Calculations on the gas-phase dissociative electron attachment e⁻ + C2HF3 → C2F3⁻ + H (parent molecule: trifluoroethylene) with PBE0-D3(BJ)//ωB97X-D3(BJ) (remark: not checked against measurements) yield a thermodynamic threshold energy at 0 K of 2.73 eV.